Calculated properties

At the HSE level, Mg,Nb-codoped polar orthorhombic HfO2 (Pca2₁) with 3.12% Mg and 6.25% Nb on the cation sites (mechanically free, single Hf29Nb2MgO64 SQS, monodomain, long axis as 1, polarization as 3, sign of P taken from the fluorite reference) (remark: not checked against measurements) shows a piezoelectric modulus e33 of -1.35 C m⁻², a piezoelectric modulus e31 of -2.21 C m⁻², a piezoelectric modulus e32 of -1.52 C m⁻², a piezoelectric modulus e15 of -0.36 C m⁻² and a piezoelectric modulus e24 of 0.56 C m⁻².

At the HSE06 ΔSCF on r2SCAN geometries level, a Ga atom (neighbours O at 1.91, 1.93, 1.95 and 2.05 Å; H at 1.59 Å; nearest metal Ga at 3.00 Å; 1.59 Å from the defect) at an O vacancy holding one H (charge -1; as H on metal; the missing O was bonded to 1 In, 1 Ga and 1 Zn; nearest metals Zn at 1.5 Å, Ga at 1.8 Å, In at 2.0 Å, Ga at 2.7 Å and Zn at 3.5 Å) in amorphous multicomponent oxide with In, Ga and Zn cations in a mole ratio of 2:1:1 (remark: not checked against measurements; a learned potential made the glass; the structure isn't a minimum in HSE06; it may ionize in a larger cell; metals trap two of the electrons, and in HSE06 such forms are almost never as stable as charge +1; without the cell's charged background, about 0.2 eV higher per unit of positive charge) shows a Ga 2p BE shift vs. mean Ga BE of the defect-free film of -0.70 eV.

According to DD-r2SCAN, Ta substituting for Al (Ta(Al)) in AlN (total spin moment of 1 μB in the +1 charge state and 2 μB in the 0 charge state) (remark: such values missed their lab check) has an emission linewidth at 0 K for electron capture by the +1 charge state of 0.50 eV.

According to rev-vdW-DF2, Mg_5 supported on non-terminated Ge(100) with a p(2×2) buckled-dimer structure (putative global minimum, unreacted with the surface) (remark: the same calculation in r2SCAN+rVV10 missed its lab check; an atom lies within the surface; may include a change of the surface itself; a larger cell may hold a lower, longer shape; the flat form isn't level) has a dissociation energy for loss of one atom as an isolated adatom of 0.35 eV.

At the rev-vdW-DF2 level, HCOOH adsorbed on Mo(110) precovered with 1.1 PhMe per nm² (in-plane cell area 1.75 nm²) (remark: this method missed its lab check on clean surfaces; the clean surface's cell may differ in width) shows a change in E_ads with respect to the pristine surface (positive = less strongly bound) of 0.00 eV.

At the r2SCAN+rVV10 level, a loss peak (mostly the antisymmetric C-H stretch of CH3 bonded to Si) in the infrared difference spectrum (after less before, reacting groups only, field normal to the surface, 20 cm-1 line width) of the step O-SiMe3* + ZnEt2 → O-ZnEt* + SiMe3Et (earlier: SiMe3(NMe2) binds at O-H and loses NMe2 as HNMe2) on α-cristobalite SiO2(101) with 4.9 single silanols per nm² (1.6 nm² cell) (remark: not checked against measurements; the product may have lower forms) shows a per-cell reduction in infrared intensity IIR, from peak height as a single-line equivalent of 16 km/mol.

According to rev-vdW-DF2, the band of the Hf-O stretch of OH bonded to two Hf (mixed with the bend of OH bonded to two Hf; the higher in wavenumber of 2 such; one mode per cell) at the reacting site before the step O-H* + O-HfCl3* → (O)2HfCl2* + HCl (earlier: HfCl4 binds at O-H and loses Cl as HCl) on (-111) facet of monoclinic HfO2 hydroxylated to 2.3 terminal and 2.3 bridging OH sites per nm² (in-plane cell area of 1.3 nm²) (remark: not checked against measurements; less sure, as it couples to atoms that were held) has an IR band intensity per simulation cell (electric field along the surface normal) of 0.2 km/mol.

According to r2SCAN ΔSCF, an O atom (neighbours In at 2.08 Å (which has 6 O), In at 2.09 Å (5 O), In at 2.17 Å (5 O); 2.35 Å from the defect) at interstitial H (charge -1; as H on metal; nearest metals Zn at 1.7 Å, In at 1.9 Å, In at 2.3 Å, In at 3.1 Å and In at 3.4 Å) in amorphous indium zinc oxide with an atomic In:Zn ratio of 5:1 (remark: not checked against measurements; a learned potential made the glass; usually not the lowest form at this charge; without the cell's charged background, about 0.2 eV higher per unit of positive charge) has an O 1s BE shift vs. mean O BE of the defect-free film of -0.45 eV.

According to HSE06 on r2SCAN geometries, an O atom (bonded to 1 In and 2 Ga at 1.87 to 2.17 Å) in amorphous In-Ga-Zn oxide (In:Ga:Zn = 2:3:1) (defect-free, quenched sample 4) (remark: such values missed their lab check; a learned potential made the glass) has a ¹⁷O NMR quadrupolar coupling parameter C_Q of 4.81 MHz.

At the LAK on r2SCAN geometries level, an O atom (bonded to 2 In and 2 Zn; 2.97 Å from the defect) at interstitial H (charge -1; as H on metal; nearest metals In at 1.8 Å, Zn at 2.2 Å, Zn at 2.5 Å, In at 2.7 Å and In at 3.0 Å) in amorphous indium zinc oxide with an atomic In:Zn ratio of 2:1 (remark: such values missed their lab check; a learned potential made the glass; usually not the lowest form at this charge; includes a lasting rearrangement of the glass) shows a ¹⁷O NMR quadrupolar coupling parameter C_Q of 1.15 MHz.

At the r²SCAN level, a Ga atom (with a share of the trapped electrons; neighbours O at 1.87, 1.91 and 1.92 Å; nearest metal Zn at 2.49 Å; 1.89 Å from the defect) at an O vacancy holding one H (charge -1; as H on metal; the missing O was bonded to 1 Ga and 2 Zn; nearest metals Zn at 1.2 Å, Zn at 1.8 Å, Ga at 1.9 Å, Zn at 3.3 Å and Ga at 3.8 Å) in low-density amorphous InGaZnO4 (5.53 g/cm³) (remark: a learned potential made the glass; it may ionize in a larger cell; metals trap two of the electrons, and in HSE06 such forms are almost never as stable as charge +1) shows a Δns in the atomic sphere relative to the same atom without the defect of 0.13.

At the r2SCAN+rVV10 level, polar orthorhombic (Pca21) ZrO2 with Ca on 6.25% of the cation sites and Mo on 6.25% of the cation sites (stress-free, one quasi-random Zr28Ca2Mo2O64 cell, uniform polarization reversal with the polar and spacer layers swapping roles) shows a mean anion displacement relative to the cations of 0.563 angstrom and an average dynamical charge per anion along the switching path of -1.99 e.